PBEsol on HSE06 geometries gives Te_Si–Pt_Si in elemental silicon (charge +1, spin 1/2, about Cs symmetry, nucleus: Pt with 3 Si at 2.32 to 2.33 Å and 1 Te at 2.59 Å, part of the defect and with the most spin) a Voronoi atomic spin population ρ of 0.158 electrons.
DFT-HSE06 gives Y_Al–Ca_Al in sapphire (aluminum(III) oxide) (charge 0, spin 1/2, about C1 symmetry, nucleus: Al with 6 O at 1.81 to 1.98 Å, 1.96 Å from the atom with the most spin) (remark: the isotropic part lacks core polarization) a principal ²⁷Al hyperfine coupling of smallest magnitude of -15.7 MHz, a principal ²⁷Al hyperfine coupling of second-largest magnitude of -16.7 MHz and a largest-magnitude principal component of A(²⁷Al) of -17.8 MHz.
r2SCAN + T-matrix and Boltzmann transport predicts that a vanadium-on-zinc substitution in IGZO (space group R3m, No. 160) (ordered host, 1×10²⁰ defects per cm³ in charge state +3, excluding free-carrier scattering) (remark: this method missed its lab check on dopants that give free carriers; the defect's scattering is probably a little low; the real, disordered material conducts heat much less well) has a mean defect scattering rate of 0.5 THz phonons of 0.077 ns⁻¹ and a mean defect scattering rate of 1 THz phonons of 1.9 ns⁻¹.
HISS predicts that Vac_O–C_Si in low quartz (silicon(IV) oxide) (total spin moment of 1 μB in the +1 charge state and 0 μB in the 0 charge state, with a metastable structure in the 0 charge state) (remark: one charge is never the lowest (negative U)) has a ΔQ (+1/0) of 11.01 amu^½ Å and a largest single-atom relaxation between charge states +1 and 0 of 1.15 Å.
r2SCAN+rVV10 predicts that a surface Rh atom (bonded to 9 Rh, and to Cl of the adsorbate; 0.1 Å above the adsorbate-free surface's top heavy atom; one of 4 alike) beside intact adsorbed MoCl5 on bare Rh(111) (coverage 1.01 per nm²) (remark: includes a rearrangement of the slab) has a min. Rh-Rh bond distance of 2.64 Å, a longest Rh–Rh bond length of 2.72 Å and a Rh–Cl bond length to the adsorbate of 2.52 Å.
r2SCAN+rVV10 predicts that the etch step *Al + *NH2 + HF(g) → *Al-F + NH3(g) (HF turning NH2 into NH3; once the site has reacted with 1 HF) on AlN(10-10) surface with one OH on every surface Al atom and one H on every surface N atom (simulation box with 0.93 nm² in-plane area) (remark: the surface is metastable, as it has a lower form) has a vacuum-referenced highest occupied eigenvalue of the slab prior to the step of -7.03 eV, an E_LUMO (slab, before reaction, vs. vacuum) of -2.05 eV, a position of the slab's highest occupied electronic level after the step and loss of any gaseous product (vacuum level set to zero) of -7.18 eV and a vacuum-referenced energy of the slab's lowest unoccupied state after reaction and desorption of any volatile product of -2.27 eV.
DFT-r2SCAN gives an O atom (neighbours Zn at 2.00 Å (which has 3 O), Zn at 2.10 Å (4 O), In at 2.12 Å (3 O), In at 2.21 Å (6 O); 2.72 Å from the defect) at an O vacancy holding one H (charge 0; as H on metal; the missing O was bonded to 2 In and 2 Zn; nearest metals In at 1.9 Å, Zn at 2.2 Å, In at 2.3 Å, Zn at 2.3 Å and In at 3.3 Å) in amorphous In-Ga-Zn oxide (In:Ga:Zn = 4:2:3) (remark: a learned potential made the glass; this form is never the stable one in HSE06) a s-orbital spin population in the atom's PAW sphere of 0.004 electrons and a p-orbital spin population in the atom's PAW sphere of 0.038 electrons.
RPBE ΔSCF on r2SCAN+rVV10 geometries predicts that a C atom (in C4H10AlO; bonded to 3 H and Al) of the adsorbed product of the step AlMe2(OiPr) → AlMe(OiPr)* + Me* on bare Al(111) (coverage 0.91 per nm²) (remark: its lab check passed, but had no case like this; the product may have lower forms; the hole is probably overscreened in this small cell) has an E_B(C 1s) (E_F = 0, calibrated to one experimental line) of 284.02 eV.